Simulation summary

Within rev-vdW-DF2, Hdmpd adsorbed on Ru(0001) (Hdmpd: 2,4-dimethyl-1,3-pentadiene) is found to have a shortest bond from adsorbate C to surface Ru of 2.13 Å, a C-H bond length within the adsorbate of 1.14 Å and a longest C-C bond length within the adsorbate of 1.52 Å.